According to PBEsol, the Y$_2$Ag$_2$Sn (100) surface in P4/mbm (film 3.8 angstroms in thickness) has an E$_{vac}$ − E$_F$ of 3.64 eV. At the PBEsol level, the Y$_6$RhZn$_5$ (010) surface in Cmmm (film 14.8 angstroms in thickness) shows an E$_{vac}$ − E$_F$ of 3.52 eV. According to MS-PBEl, the Au$_3$GeSb (100) surface in P$\bar{1}$ (film 8.5 angstroms in thickness) has an E$_{vac}$ − E$_F$ of 4.41 eV. According to r2SCAN, the (100) surface of ZrRhAu in I4mm (8.5 Å film) has an E$_{vac}$ − E$_F$ of 3.86 eV.